Calculated properties

Within TASK on r2SCAN geometries, Ga-site-doped GaAs (F-43m) with 6.9×10²⁰ Ge atoms per cm³ (3.12% of that sublattice) (neutral dopants on a regular lattice, r2SCAN cell of the dopant-free crystal, SOC off) (remark: not checked against measurements; its carriers are neither clearly free nor bound) is found to have a shift of the valence band edge on doping (aligned at the host's cores) of -0.035 eV, a spectral weight kept by the valence band edge of 100 % and a share of the valence band edge on Ge of 0.5 %.

Within RPBE//rev-vdW-DF2, the reaction Al(C2H5)2(Cp)* → Al(C2H5)2* + (Cp)* on Al/Co-terminated CoAl(110) (remark: this method puts whole depositions too far uphill) is found to have a reaction energy (each species adsorbed separately) of 0.06 eV.

Within transition-state theory on r2SCAN+rVV10, the reaction N-H* + Hf(NMe2)4 → N-Hf(NMe2)3* + HNMe2 (Hf(NMe2)4 = tetrakis(dimethylamido)hafnium) at a full inhibitor layer of butanal (bound by butanal → C4H8O*; 0.9 per nm²) on amorphous Si3N4 with surface densities of 4.3 NH2 and 4.3 NH per nm² (1.16 nm² supercell, gas pressure 10 Pa) (remark: not checked against measurements; its edge-sharing tetrahedra may be unusually reactive; one patch of a glass that a learned potential made; the slab has a lower form; with estimated vibrations) is found to have a log10 of the net rate per site in s⁻¹, ignoring competing reactions (150 °C) of 3.2, a log10 of the net rate per site in s⁻¹, ignoring competing reactions (250 °C) of 1.2 and a log10 of the net rate per site in s⁻¹, ignoring competing reactions (350 °C) of -0.1.

Within rev-vdW-DF2, the reaction IrCp(CO)2* → IrCp(CO)* + CO* on Si-terminated IrSi(011) (axes b < a < c) (remark: this method missed its lab check) is found to have an activation barrier from the adsorbed reactant of 0.17 eV and an energy of the transition state relative to the gas-phase reactant of -2.06 eV.

The reaction B-C + H2O → B-OH + H-C of one molecule with one B-C bond in amorphous SiBCN with 8 at.% H (Si28B24N54C8H10 model) (at one 1.59 Å bond picked for a low transition state, with the attacked B bonded to 2 N and 1 C, and the leaving C to 3 B and 1 Si at angles of 99°, 116° and 126° to the bond, at the transition state) was studied in r2SCAN+rVV10 (remark: the glass is a bond-switching model), where its imaginary wavenumber with the rest of the glass held still equals 1312 cm-1, its distance from the attacked B to the leaving C equals 1.86 Å, its distance from the attacked B to the molecule's O equals 1.56 Å, its distance from the molecule's O to the transferred H equals 1.19 Å and its distance from the leaving C to the transferred H equals 1.43 Å.

Sr on Hf's site in HfZrO4 (Pc) (an ordered alloy, in its lowest form at each charge) was studied in HSE06 (remark: not checked against measurements), where its change in formation energy at a hydrostatic volume change of -1.5% (charge 0) equals 302 meV, its change in formation energy at a hydrostatic volume change of +1.5% (charge 0) equals -297 meV, its change in formation energy at -2% biaxial strain in the (001) plane (charge 0) equals 379 meV, its change in formation energy at +2% biaxial strain in the (001) plane (charge 0) equals -373 meV, its change in formation energy at -1% strain under uniaxial stress along [100] (charge 0) equals 80 meV and its change in formation energy at +1% strain under uniaxial stress along [100] (charge 0) equals -79 meV.

a parallel bilayer of GaSe-type AlTe on InSe sliding from AbbA BccB to AbbA CaaC stacking (stacking written from the bottom layer up, anion sites capitalized, lattice mismatch fully accommodated by strain) was studied in optB86b-vdW (remark: not checked against measurements), where its lattice constant equals 4.053 Å, its change in the electrostatic potential step (vacuum above minus below) equals 36.1 mV and its switchable 2D polarization (half the magnitude of the change in the vertical dipole per area) equals 0.160 pC/m.

Within LAK on r2SCAN geometries, an O atom (bonded to 2 In, 1 Ga and 1 Zn; 2.94 Å from the defect) at an O vacancy holding two H (charge +2; as one H on metal and a hydroxyl; the missing O was bonded to 1 In and 2 Ga; nearest metals Ga at 1.9 Å, Ga at 2.1 Å, In at 2.3 Å, Zn at 2.9 Å and Zn at 3.1 Å) in amorphous InGaZnO4 (remark: such values missed their lab check; a learned potential made the glass; includes a lasting rearrangement of the glass) is found to have a quadrupole coupling C_Q of ¹⁷O of -1.49 MHz.

atomic H adsorbed on Ru(0001) precovered with 6.9 CH3 per nm² (1.02 nm² cell) was studied in rev-vdW-DF2, where its net Bader charge on the adsorbate equals -0.25 e, its work function change on adsorption equals -0.02 eV and its highest harmonic wavenumber of the adsorbate equals 1107 cm-1.

The reaction Si-H* + MoCl5 → Si-MoCl4* + HCl (ligand exchange on a hydrogen-ended surface) on Si(100)-(2×1), with one H on each dimer atom (1.18 nm² cell) was studied in HSE06-D3(BJ)//r2SCAN+rVV10 with a ωB97M-V cluster correction (remark: not checked against measurements), where its adsorption energy before reaction (negative if bound) equals -0.86 eV, its reaction energy (from the separated reactants to the separated products) equals -0.72 eV, its reaction energy (from the separated reactants to the adsorbed products, before desorption) equals -0.98 eV and its desorption energy of the gaseous product equals 0.26 eV.

Ga on Sn's site in free-standing monolayer SnS (puckered) was studied in HSE06 (remark: a lower bound, as the guest's own compounds aren't counted; not checked against measurements), where its formation energy when neutral (Sn-rich, with Ga from solid Ga) equals 0.47 eV and its formation energy when neutral (S-rich, with Ga from solid Ga) equals -0.35 eV.

A Ge_N center in GaN (gallium nitride) (spin state with total moment 0 μB for defect charge +5 and 1 μB for defect charge +4, metastable form of the defect at charge +4) was studied in DD-r2SCAN (remark: it has rearranged away from the named sites; the same atoms are lower as another defect; one charge is never the lowest (negative U); an unsure charge correction), where its transition level above valence band (+5/+4) equals 1.07 eV and its transition level below conduction band (+5/+4) equals 2.62 eV.

BCl3 adsorbed on 4H-SiC(0001), with one H on each top Si atom (coverage 1.02 per nm², intact) was studied in RPBE-D3//r2SCAN+rVV10 (remark: not checked against measurements), where its adsorption energy (negative if bound) equals -0.27 eV.

Within PBEsol Born charges, the cell's unreacted O-H bonds (2, held in place) around the step O-H* + O-SiMe2(NMe2)* → (O)2SiMe2* + HNMe2 (earlier: SiMe2(NMe2)2 binds at O-H and loses NMe2 as HNMe2) on a-SiO2 surface at a coverage of 4.1 OH/nm² (A_cell = 1.5 nm²) (remark: not checked against measurements; one small patch, and a learned potential made the glass; rough, from few k-points) is found to have a summed infrared intensity of their stretches (before the step, field normal to the surface) of 14 km/mol.

A Ga atom (bonded to 4 O; 2.80 Å from the defect) at interstitial H (charge -1; as a hydroxyl; nearest metals Zn at 2.4 Å, Zn at 2.4 Å, Zn at 2.6 Å, Ga at 2.7 Å and Ga at 2.8 Å) in amorphous indium gallium zinc oxide with an atomic ratio of In:Ga:Zn = 1:3:6 was studied in HSE06 on r2SCAN geometries (remark: such values missed their lab check; a learned potential made the glass; metals trap two of the electrons, and in HSE06 such forms are almost never as stable as charge +1; includes a lasting rearrangement of the glass), where its quadrupole coupling C_Q of ⁷¹Ga equals 17.5 MHz.

An O atom (bonded to 1 In, 1 Ga and 2 Zn; 2.81 Å from the defect) at an O vacancy (charge +2; the missing O was bonded to 1 Ga and 3 Zn; nearest metals Ga at 2.1 Å, Zn at 2.2 Å, Zn at 2.3 Å, Zn at 2.7 Å and Zn at 3.2 Å) in amorphous In-Ga-Zn oxide (In:Ga:Zn = 2:1:2) was studied in r2SCAN (remark: not checked against measurements; a learned potential made the glass; includes a lasting rearrangement of the glass; without the cell's charged background, about 0.2 eV higher per unit of positive charge; with the core hole its sign may differ), where its initial-state O 1s binding-energy shift (relative to its element's mean in the defect-free film) equals 0.47 eV and its initial-state O 1s binding-energy shift (relative to the same atom without the defect) equals 0.27 eV.

self-trapped holes (a peroxide at charge +2) in amorphous In-Ga oxide (In:Ga = 2:1) (on atoms within a few Å of an O site at the top of the valence band, originally bonded to Ga at 1.82 Å, In at 2.11 Å, In at 2.25 Å, Fermi level at the conduction band minimum, against the perfect film) was studied in r2SCAN (remark: a learned potential made the glass; not checked against measurements, and a related check on crystals missed; one site in one model), where its formation energy (charge +2) equals 2.69 eV.

the third transition state in the aqueous cleavage of the Sn-O bond of Sn(OH)3-OSn(OH)3 (a cluster model of SnO2) by H3PO4 (3 further explicit waters, etchant at 1 mol/L, a path on which the metal first binds the new group; at this point: Sn-O breaks) was studied in ωB97M-V/SMD//B3LYP-D4, where its Sn-O Wiberg bond order (bond to the leaving group) equals 0.03, its intrinsic atomic orbital charge on the central Sn equals 1.99 e and its intrinsic atomic orbital charge on the leaving O equals -0.85 e.

Within PBE0-D3(BJ)//ωB97X-D3(BJ), WO2F2 → WOF2 + O (gas phase) (remark: not checked against measurements) is found to have a bond dissociation energy at 0 K of 7.05 eV.

Pd_Mo in free-standing monolayer 2H-MoTe2 was studied in r2SCAN+rVV10 (remark: a lower bound, as the guest's own compounds aren't counted; not checked against measurements), where its formation energy when neutral (Mo-rich, with Pd from fcc Pd) equals 2.09 eV and its formation energy when neutral (Te-rich, with Pd from fcc Pd) equals 1.43 eV.

Within ωB97X-D3(BJ), gaseous GeH4 (name: germane) is found to have a zero-point energy of 0.819 eV, a lowest harmonic wavenumber of 844 cm-1 and a highest harmonic wavenumber of 2203 cm-1.

a C vacancy with N in place of Si beside it near the interface of SiO2 on the polar faces of 4H-SiC (3.8 Å deep in 4H-SiC, interface 1, Si-face (0001) 4H-SiC/SiO2) was studied in TASK (remark: one site in one model; the defect moves or rebonds away from this site; includes a wider rearrangement of the stack; a broken-symmetry spin state; the same calculation in HSE06 missed its lab check), where its transition level above valence band of 4H-SiC (0/-1) equals 1.14 eV.

Within BEEF-vdW on rescaled rev-vdW-DF2 geometries, inward O diffusion at Al(111) (2.0 O/nm², most stable surface site → most stable subsurface site within the top 2.15 Å) is found to have an overall barrier (without zero-point energy) of 1.89 eV.

Within rev-vdW-DF2//r2SCAN+rVV10, the reaction MoO2Cl2 → MoO2Cl* + Cl* at a full inhibitor layer of butanethiol (bound by BuSH → C4H9S* + H*; 5.1 per nm²), less one molecule per cell, on bare (001) face of TiSi2 in the C54 structure (Strukturbericht notation) (slab cell with a surface area of 1.57 nm²) (remark: not checked against measurements; from a constrained structure, not a true saddle; the slab has a lower form) is found to have a transition-state energy (relative to the separated reactants) of -2.07 eV.